With r²SCAN+rVV10, we obtain for acetylacetone (enol) adsorbed on Ge(100)-(2×1), with one H on each dimer atom (coverage 0.78 per nm², intact) a shortest non-bonded adsorbate O to surface Ge distance of 3.28 angstrom and a largest Δd(O-H) on adsorption of -0.016 angstrom.